## gallium mononitride, N self-interstitial (N_i), charge 0, spin 1/2, about Cs symmetry, nucleus: Ga with 4 N at 1.89 to 1.94 Å, 2.63 Å from the atom with the most spin, mean of 2 alike
PBEsol on HSE06 geometries results
quadrupole coupling eQVzz/h of ⁶⁹Ga: 24.6 MHz
net spin on the atom (in its Voronoi cell): 0.034 electrons